{"compound": "amorphous InGaZnO_x (In/Ga/Zn molar ratio 2/1/3)", "system": "In atom (with a share of the trapped electrons; neighbours O at 2.17, 2.31, 2.37 and 2.47 Å; nearest metal Zn at 3.21 Å; 1.79 Å from the defect) at an O vacancy with one H 2.6 Å away (charge -1; as H on metal; the missing O was bonded to 3 In and 1 Zn; the metals nearest to the vacant site are In at 1.8 Å, Zn at 2.3 Å, In at 2.3 Å, In at 2.6 Å and Zn at 2.8 Å)", "method": "r2SCAN", "remark": "not checked against measurements; a learned potential made the glass; it may ionize in a larger cell; metals trap two of the electrons, and in HSE06 such forms are almost never as stable as charge +1; without the cell's charged background, about 0.2 eV higher per unit of positive charge; with the core hole its sign may differ", "In 1s binding energy shift without final-state effects, relative to the In average in the defect-free film [eV]": 0.21, "initial-state In 1s core-level binding energy shift relative to the same atom in the defect-free structure [eV]": -0.03}